{"compound": "monoclinic silver(II) oxide", "method": "r2SCAN", "E_f [eV/atom]": -0.16, "measured": "formation enthalpy = -24.3 kJ/mol for Ag2O2, or -0.063 eV/atom (single crystal, 298 K)"}
{"compound": "gamma-copper(I) iodide", "method": "r2SCAN+rVV10", "wavenumber of the softest optical phonon [cm⁻¹]": 138, "highest phonon frequency at Γ with the non-analytical term correction [cm⁻¹]": 151, "frequency of Cu vibrating in phase with its periodic images [cm⁻¹]": 116}
{"compound": "Zr3Pd4As4", "space_group": "P-43m", "method": "r2SCAN, of the electrons alone, at long wavelengths", "refractive index anisotropy (Δn)": 0.000, "optical index n": 4.240}
{"compound": "In2AsSeBr", "space_group": "P3m1", "method": "HSE06", "calculated band gap Eg [eV]": 0.82}